First-principles data

Crystal  Case  Functional  Remark  Result
amorphous InGaZnO4 of low density (5.53 g/cm³)  O atom (bonded to 2 In, 1 Ga and 1 Zn; 3.81 Å from the defect) at an O vacancy holding one H (charge -1; as H on metal; the missing O was bonded to 3 In and 1 Ga; nearest metals Zn at 1.4 Å, In at 1.8 Å, In at 2.3 Å, Ga at 3.0 Å and Ga at 3.5 Å)  LAK on r2SCAN geometries  such values missed their lab check; a learned potential made the glass; metals trap two of the electrons, and in HSE06 such forms are almost never as stable as charge +1; includes a lasting rearrangement of the glass  quadrupole coupling C_Q of ¹⁷O -1.78 MHz
zinc-blende BN  point defect Sb_B, charge +2, no free-carrier scattering, 1e20 defects/cm³  r2SCAN + T-matrix and Boltzmann transport  this method missed its lab check on dopants that give free carriers; the defect's scattering is probably a little low  reduction of the lattice thermal conductivity at 300 K 64 %; added thermal resistivity at 300 K 2.1 m K/kW
solid In(CH2SiMe3)3 (CH2SiMe3 has SMILES C[Si](C)(C)[CH2-])  molecular crystal, space group P-1, 2 formula units per primitive cell  rev-vdW-DF2  this method missed its lab check on differences between like compounds; melting and decomposition are ignored; this method overstates metal-organics' vapor pressures, on average over tenfold; this functional's sublimation energies depend on the pseudopotentials  log10 of the vapor pressure in Pa (25 °C) -2.0; log10 of the vapor pressure in Pa (50 °C) -0.4; log10 of the vapor pressure in Pa (100 °C) 2.1; log10 of the vapor pressure in Pa (150 °C) 4.0; sublimation temperature at a vapor pressure of 1 Torr 374 K
gas-phase GeHI₃ fragmenting into GeHI₂ and atomic iodine  -  PBE0-D3(BJ)//ωB97X-D3(BJ)  not checked against measurements  bond dissociation energy at 0 K 2.53 eV